Computed values

We ran HSE06 on IrLiO6Sr3 in C2/c and found that its ε_inf is 4.36, its RI is 2.09, its optical birefringence is 0.026, its below-gap reflectance is 0.124 and its optical polarizability is 18.8 Å³ per formula unit.
When BaCu2O8P2 in P-1 is calculated with r²SCAN and HSE06, the max. polar LO freq. is 1181 1/cm.